At the B3LYP-D4/C-PCM level, the first transition state in the aqueous oxidation of the Ge-Si bond of GeH2(SiH3)-SiH3 (a cluster model of SiGe) by HO2⁻ (1 further explicit water, etchant at 1 mol/L, multistep oxidation; at this point: Si-O forms) shows a Ge–Si(leaving group) distance of 2.390 Å and a magnitude of the imaginary frequency ν‡ of 41 cm^-1.
According to B3LYP-D4/C-PCM, the 2nd TS for Ge-Si cleavage with HF2⁻(aq) as the etching species and the GeHF2-SiH3 cluster standing in for SiGe (3 further explicit waters, etchant at 1 mol/L, associative path; at this point: Ge-F forms and 2 H transfers) has a Ge–Si(leaving group) distance of 2.386 Å, a magnitude of the imaginary frequency ν‡ of 113 cm^-1, a r(Ge–F, forming) of 2.325 Å and a bond angle between the attacking and departing groups of 72 degrees.
According to B3LYP-D4/C-PCM, the fourth transition state in the aqueous oxidation of the Ge-Si bond of GeH2(SiH3)-SiH3 (a cluster model of SiGe) by H2O2 with F⁻ (3 further explicit waters, etchant at 1 mol/L, its parts already together, multistep oxidation; at this point: Ge-O forms, O-O breaks and H transfer) has a Ge–Si(leaving group) distance of 5.267 Å, a magnitude of the imaginary frequency ν‡ of 519 cm^-1, a r(Ge–O, forming) of 2.758 Å and a bond angle between the attacking and departing groups of 48 degrees.
According to B3LYP-D4/C-PCM, the second intermediate in the aqueous oxidation of the Ge-Si bond of Ge(SiH3)2(OH)-SiH3 (a cluster model of SiGe) by HO2⁻ (3 further explicit waters, etchant at 1 mol/L, multistep oxidation; at this point: with the bond broken and nothing in its place) has a Ge–Si(leaving group) distance of 4.346 Å.
At the B3LYP-D4/C-PCM level, the transition state in the aqueous cleavage of the Ge-Si bond of Ge(SiH3)F2-SiH3 (a cluster model of SiGe) by HF (3 further explicit waters, etchant at 1 mol/L, direct path with no adduct; at this point: Ge-F forms, Ge-Si breaks and 3 H transfers) shows a Ge–Si(leaving group) distance of 3.360 Å, a magnitude of the imaginary frequency ν‡ of 440 cm^-1, a r(Ge–F, forming) of 1.773 Å and a bond angle between the attacking and departing groups of 88 degrees.
At the B3LYP-D4/C-PCM level, the transition state in the aqueous cleavage of the Ge-Si bond of Ge(OSiH3)3-SiH3 (a cluster model of SiGe under its native oxide) by water (3 further explicit waters, in pure water, direct path with no adduct; at this point: Ge-O forms, Ge-Si breaks and H transfer) shows a Ge–Si(leaving group) distance of 3.481 Å, a magnitude of the imaginary frequency ν‡ of 109 cm^-1, a r(Ge–O, forming) of 1.789 Å and a bond angle between the attacking and departing groups of 69 degrees.
According to B3LYP-D4/C-PCM, the second transition state in the aqueous cleavage of the Ge-Si bond of GeH2(SiH3)-SiH3 (a cluster model of SiGe) by water (helped by F⁻) (3 further explicit waters, etchant at 1 mol/L, direct path with no adduct; at this point: 2 H transfers) has a Ge–Si(leaving group) distance of 4.171 Å and a magnitude of the imaginary frequency ν‡ of 903 cm^-1.
According to B3LYP-D4/C-PCM, the third transition state in the aqueous cleavage of the Ge-Si bond of GeH3-SiH3 (a cluster model of SiGe) by F⁻ (3 further explicit waters, etchant at 1 mol/L, direct path with no adduct; at this point: H transfer) has a Ge–Si(leaving group) distance of 4.188 Å and a magnitude of the imaginary frequency ν‡ of 1062 cm^-1.
At the B3LYP-D4/C-PCM level, the first transition state in the aqueous oxidation of the Ge-Si bond of Ge(SiH3)(OH)2-SiH3 (a cluster model of SiGe) by H2O2 (4 further explicit waters, etchant at 1 mol/L, multistep oxidation; at this point: Si-O forms and 2 H transfers) shows a Ge–Si(leaving group) distance of 2.430 Å and a magnitude of the imaginary frequency ν‡ of 710 cm^-1.
At the B3LYP-D4/C-PCM level, the second transition state in the aqueous oxidation of the Ge-Si bond of GeH2(OH)-SiH3 (a cluster model of SiGe) by peracetic acid (3 further explicit waters, etchant at 1 mol/L, multistep oxidation; at this point: Ge-O forms, Ge-Si breaks, O-O breaks and 2 H transfers) shows a Ge–Si(leaving group) distance of 2.478 Å, a magnitude of the imaginary frequency ν‡ of 472 cm^-1, a r(Ge–O, forming) of 2.674 Å and a bond angle between the attacking and departing groups of 40 degrees.
According to B3LYP-D4/C-PCM, the third transition state in the aqueous cleavage of the Ge-Si bond of Ge(OH)3-SiH3 (a cluster model of SiGe) by HF (3 further explicit waters, etchant at 1 mol/L, associative path; at this point: 2 H transfers) has a Ge–Si(leaving group) distance of 4.492 Å and a magnitude of the imaginary frequency ν‡ of 1044 cm^-1.
At the B3LYP-D4/C-PCM level, the second transition state in the aqueous oxidation of the Ge-Si bond of GeF3-SiH3 (a cluster model of SiGe) by HO2⁻ (3 further explicit waters, etchant at 1 mol/L, multistep oxidation; at this point: Ge-O forms and O-O breaks) shows a Ge–Si(leaving group) distance of 4.484 Å, a magnitude of the imaginary frequency ν‡ of 451 cm^-1, a r(Ge–O, forming) of 2.204 Å and a bond angle between the attacking and departing groups of 23 degrees.
At the B3LYP-D4/C-PCM level, the first transition state in the aqueous oxidation of the Ge-Si bond of Ge(OSiH3)2(SiH3)-SiH3 (a cluster model of SiGe under its native oxide) by HO2⁻ (3 further explicit waters, etchant at 1 mol/L, multistep oxidation; at this point: Si-O forms) shows a Ge–Si(leaving group) distance of 2.399 Å and a magnitude of the imaginary frequency ν‡ of 65 cm^-1.
At the B3LYP-D4/C-PCM level, the 2nd TS for Ge-Si cleavage with HF2⁻(aq) as the etching species and the Ge(OH)3-SiH3 cluster standing in for SiGe (3 further explicit waters, etchant at 1 mol/L, associative path; at this point: Ge-Si breaks) shows a Ge–Si(leaving group) distance of 3.662 Å and a magnitude of the imaginary frequency ν‡ of 60 cm^-1.
According to B3LYP-D4/C-PCM, the first intermediate in the aqueous oxidation of the Ge-Si bond of Ge(SiH3)(OH)2-SiH3 (a cluster model of SiGe) by peracetic acid (3 further explicit waters, etchant at 1 mol/L, multistep oxidation; at this point: adduct) has a Ge–Si(leaving group) distance of 2.399 Å.
According to B3LYP-D4/C-PCM, the transition state in the aqueous cleavage of the Ge-Si bond of Ge(GeH3)(SiH3)(OH)-SiH3 (a cluster model of SiGe) by water (3 further explicit waters, in pure water, direct path with no adduct; at this point: Ge-O forms, Ge-Si breaks and H transfer) has a Ge–Si(leaving group) distance of 3.431 Å, a magnitude of the imaginary frequency ν‡ of 65 cm^-1, a r(Ge–O, forming) of 1.950 Å and a bond angle between the attacking and departing groups of 69 degrees.